Simulation summary

1. GeSi5 (space group P3m1, no. 156), In incorporated on the Si sublattice (site 4 of 10), dopant: In, 10%: DFT (PBE) (remark: doubtful) net spin magnetization integrated over the cell 0.316 μB, maximum spin magnetic moment on a single atom 0.085 μB
2. Mg4CdS5 (space group I-4m2, no. 119): DFT (PBE) conduction-band effective mass 0.25 m₀
3. copper indium telluride (CuInTe2) (space group P3m1, no. 156): PET-MAD-S 1.6 (machine-learned potential) enthalpy of formation -0.32 eV atom⁻¹ [experimental value: CuInTe2 (I-42d): formation enthalpy = -107.1 kJ/mol, or -0.2775 eV/atom]
4. HfZr (space group P-6m2, no. 187), Sc incorporated on the Zr sublattice, 1 out of 18: DFT (PBE) energy of substitution -0.11 eV
5. VTiO4(100) surface (space group Cmmm, no. 65), 6.5 Å thick film: DFT-LDA magnetization M 0.17 μB/atom
6. Hf4Ti3IrSi8 (space group Pm, no. 6): r2SCAN meta-GGA atomic volume 15.7 A^3/atom
7. Mg3NiO4 (space group Pm-3m, no. 221): DFT-LDA (remark: not the ground state; doubtful) maximum spin magnetic moment on a single atom 0.015 μB
8. potassium hexafluorobismuthate (KBiF6) (space group Ia-3, no. 206), neutral vacancy on the K sublattice, 32 atoms per supercell: DFT (PBE) net spin magnetization integrated over the cell 1 μB, maximum spin magnetic moment on a single atom 0.058 μB
9. HgGeNAs (space group P3m1, no. 156): DFT (PBE) atomic volume 20.7 A^3/atom
10. Ga3AlAs2P2(010) surface (space group Cm, no. 8), 3.9 Å thick film: r2SCAN meta-GGA electron affinity (EA) 3.63 eV
11. V2CO2 (space group I-4m2, no. 119), sheet, number of layers: 3: PBE+D3(BJ) avg. NN distance rNN 1.817 Å, out-of-plane distance between the outermost atoms 16.77 Å, average spacing between adjacent layers 6.290 Å
12. ThCd3(0001) surface (space group P6_3/mmc, no. 194), 7.3 Å thick film: r²SCAN+SOC (remark: doubtful: it includes the strain energy of another functional's geometry) surface energy 1.03 J/m^2